Within LDA, tetragonal Nb4N3 (+2% isotropic strain within the (001) plane) is found to have a density of states within about 0.2 eV of the Fermi energy of 0.422 states/eV per atom.

Li2NaGa2 in I4/mmm was studied in PBE, where its density of states within about 0.2 eV of the Fermi energy equals 0.414 states/eV per atom.

Within PBEsol, tetragonal Er2CH2 in I-4m2 is found to have a density of states within about 0.2 eV of the Fermi energy of 1.998 states/eV per atom, a spin polarization ratio near the Fermi energy of -95.93 % and a maximum atom-resolved spin moment of 2.724 μ_B.

Within PBE, rhombohedral Ni4Pd in R-3m (non-spin-polarized) is found to have a density of states within about 0.2 eV of the Fermi energy of 2.783 states/eV per atom.

CoNiSi4 in P4/mmm was studied in PBEsol, where its density of states within about 0.2 eV of the Fermi energy equals 0.197 states/eV per atom.

Within PBE+D3(BJ), SnGeSe4 in P2/m (-1.5% biaxial strain in the (100) plane) (remark: doubtful) is found to have a density of states within about 0.2 eV of the Fermi energy of 0.141 states/eV per atom and an energy relative to the unstrained structure of 4.054 meV atom⁻¹.

orthorhombic In8CdFe in C222 was studied in PBEsol, where its density of states within about 0.2 eV of the Fermi energy equals 0.569 states/eV per atom, its spin polarization ratio near the Fermi energy equals -28.93 % and its maximum atom-resolved spin moment equals 1.751 μ_B.

trigonal Hf2ZrC2Si in P3m1 was studied in PBE, where its density of states within about 0.2 eV of the Fermi energy equals 0.259 states/eV per atom.

PtNi3GeSi3 in Pm was studied in PBEsol, where its density of states within about 0.2 eV of the Fermi energy equals 0.307 states/eV per atom.

TiSeTe in P-6m2 (on the lattice of MoSeTe) was studied in PBE+D3(BJ), where its density of states within about 0.2 eV of the Fermi energy equals 0.733 states/eV per atom.

rhombohedral VTiC2 in R-3m (+1.12% [1-100]/[0001] shear strain) was studied in LDA (VWN), where its density of states within about 0.2 eV of the Fermi energy equals 0.421 states/eV per atom and its ⟨vF⟩ equals 4.023 10⁵ m/s.

Within PBE+D3(BJ), rhombohedral VSTe in R3m (under an applied pressure of 2 GPa) is found to have a density of states within about 0.2 eV of the Fermi energy of 0.527 states/eV per atom, a ⟨vF⟩ of 1.974 10⁵ m/s, a spin polarization ratio near the Fermi energy of -54.05 % and a maximum atom-resolved spin moment of 0.642 μ_B.